Calculated properties

## Bi2Sb4Te9 [Cm], sheet, 1 layer
r2SCAN+D3(BJ) results
ionization energy: 5.23 eV

## GeSi3C3Sn [P3m1], Ga substituting for Si (next to 1 C), 1 in 12
PBE results
lattice constant a: 3.379 Å
lattice constant c: 11.59 Å
mean distance from the doped site to its nearest neighbour: 1.941 Å
change in volume per atom: 0.205 %

## antifluorite potassium oxide, N_O, on 1 of 8 sublattice sites
LDA results
net spin moment of the cell: 1 μB
largest spin moment on one atom: 0.982 μB

## delta′-NbN [P63/mmc], (10-10) surface, 7.8 Å film
PBE results
mean distance to the nearest neighbour: 2.157 Å
distance between the film's outermost nuclei: 6.457 Å
shortest distance between two atoms: 2.129 Å

## ZrGeSi2N4O2 [P1]
SevenNet-0 (machine-learned potential) results
volume: 14.0 Å³ per atom

## ScAl5N6 [R3], neutral N vacancy (site 1 of 4), 24-atom cell
LDA results
mean outward shift of the defect site's first shell of neighbours: -0.029 Å
largest shift of a host atom: 0.090 Å

## FePt2Ni [R3m, rhombohedral]
PBEsol results
magnetic moment: 0.99 μB per atom

## TiNb3Al2C2 [P3m1, trigonal], N_C (next to 6 Nb), on 1 of 8 sublattice sites
r2SCAN results
density of states within about 0.4 eV of the Fermi level: 0.356 states/eV per atom